DFT results

Q: What does binary-encounter-Bethe (BEB) theory on Hartree-Fock orbitals with an ωB97M-V threshold give for gaseous InMe2(OAc) (name: (acetato)dimethylindium) (remark: not checked against measurements)?
A: The electron-impact TICS at 10 eV is 0.0418 Å², the electron-impact TICS at 12 eV is 0.380 Å², the electron-impact TICS at 15 eV is 1.41 Å², the electron-impact TICS at 20 eV is 4.73 Å², the electron-impact TICS at 30 eV is 9.88 Å² and the electron-impact TICS at 50 eV is 14.8 Å².

Task: estimate the binary-encounter-Bethe (BEB) theory on Hartree-Fock orbitals with an ωB97M-V threshold result for gaseous EtNH2 (name: ethylamine) (remark: not checked against measurements).
Answer: electron-impact TICS at 10 eV 0.0605 Å², electron-impact TICS at 12 eV 0.311 Å², electron-impact TICS at 15 eV 0.861 Å², electron-impact TICS at 20 eV 2.54 Å², electron-impact TICS at 30 eV 5.21 Å² and electron-impact TICS at 50 eV 7.56 Å²

Task: estimate the binary-encounter-Bethe (BEB) theory on Hartree-Fock orbitals with an ωB97M-V threshold result for gaseous SiBr(NMe2) (name: bromo(dimethylamido)silicon) (remark: not checked against measurements).
Answer: electron-impact TICS at 10 eV 0.249 Å², electron-impact TICS at 12 eV 1.08 Å², electron-impact TICS at 15 eV 2.90 Å², electron-impact TICS at 20 eV 6.23 Å², electron-impact TICS at 30 eV 10.8 Å² and electron-impact TICS at 50 eV 14.2 Å²

Q: What does binary-encounter-Bethe (BEB) theory on Hartree-Fock orbitals with an ωB97M-V threshold give for gaseous SiHBr (name: bromosilylene) (remark: not checked against measurements)?
A: The electron-impact TICS at 10 eV is 0.159 Å², the electron-impact TICS at 12 eV is 0.687 Å², the electron-impact TICS at 15 eV is 2.17 Å², the electron-impact TICS at 20 eV is 4.29 Å², the electron-impact TICS at 30 eV is 6.74 Å² and the electron-impact TICS at 50 eV is 8.14 Å².

Task: estimate the binary-encounter-Bethe (BEB) theory on Hartree-Fock orbitals with an ωB97M-V threshold result for gaseous CHClI2 (name: chlorodiiodomethane) (remark: not checked against measurements).
Answer: electron-impact TICS at 10 eV 0.138 Å², electron-impact TICS at 12 eV 1.31 Å², electron-impact TICS at 15 eV 3.84 Å², electron-impact TICS at 20 eV 7.64 Å², electron-impact TICS at 30 eV 12.1 Å² and electron-impact TICS at 50 eV 15.1 Å²

Task: estimate the binary-encounter-Bethe (BEB) theory on Hartree-Fock orbitals with an ωB97M-V threshold result for gaseous SeOCl (name: chlorooxoselenium) (remark: not checked against measurements).
Answer: electron-impact TICS at 10 eV 0.0206 Å², electron-impact TICS at 12 eV 0.210 Å², electron-impact TICS at 15 eV 0.931 Å², electron-impact TICS at 20 eV 2.62 Å², electron-impact TICS at 30 eV 5.07 Å² and electron-impact TICS at 50 eV 7.15 Å²

Task: estimate the binary-encounter-Bethe (BEB) theory on Hartree-Fock orbitals with an ωB97M-V threshold result for gaseous Te(vinyl) (name: vinyltellurium) (remark: not checked against measurements).
Answer: electron-impact TICS at 10 eV 0.608 Å², electron-impact TICS at 12 eV 1.52 Å², electron-impact TICS at 15 eV 3.17 Å², electron-impact TICS at 20 eV 5.38 Å², electron-impact TICS at 30 eV 8.21 Å² and electron-impact TICS at 50 eV 10.0 Å²

Q: What does binary-encounter-Bethe (BEB) theory on Hartree-Fock orbitals with an ωB97M-V threshold give for gaseous GeMe3(tBu) (name: (tert-butyl)trimethylgermane) (remark: not checked against measurements)?
A: The electron-impact TICS at 10 eV is 0.181 Å², the electron-impact TICS at 12 eV is 0.757 Å², the electron-impact TICS at 15 eV is 2.49 Å², the electron-impact TICS at 20 eV is 7.78 Å², the electron-impact TICS at 30 eV is 15.5 Å² and the electron-impact TICS at 50 eV is 21.7 Å².